Within GLLB-SC, Mg3Cd3Se2Te4 (space group P3m1, no. 156) is found to have a conduction-band effective mass of 0.16 m0.
RbGeSbBr6 (space group P312, no. 149) was studied in DFT (PBEsol), where its conduction-band effective mass equals 0.60 m0.
Ba2LuVO6 (space group Fm-3m) was studied in MGGAC, where its conduction-band effective mass equals 1.01 m0.
Within DFT (r2SCAN), Mg4HfGe3O12 (space group P-1) is found to have a conduction-band effective mass of 0.44 m0.
SnPb5S2Te4 (space group Cm, no. 8) was studied in hybrid DFT (HSE06) (remark: doubtful), where its conduction-band effective mass equals 0.20 m0.
Zn3CdC4N8 (space group R-3m, no. 166) was studied in AM05, where its conduction-band effective mass equals 0.67 m0.
Within hybrid DFT (HSE06), CuHg2GaSe4 (space group I-4, no. 82) is found to have a conduction-band effective mass of 0.05 m0.
Within vdW-DF3-opt2, HfPt2S6 (space group R-3, no. 148) is found to have a conduction-band effective mass of 0.74 m0.
Within DFT (r2SCAN), Be2Hg2SeS3 (space group Pm, no. 6) is found to have a conduction-band effective mass of 0.19 m0.
Within mTASK, Cu2ZnSnSe2S2 (space group Pmn21, no. 31) is found to have a conduction-band effective mass of 0.15 m0.
Sc3In2GaN6 (space group P2/m, no. 10) was studied in DFT (PBEsol), where its conduction-band effective mass equals 0.23 m0.
Within DFT (r2SCAN), BeMgSn2As4 (space group I-4) (remark: doubtful) is found to have a conduction-band effective mass of 0.09 m0.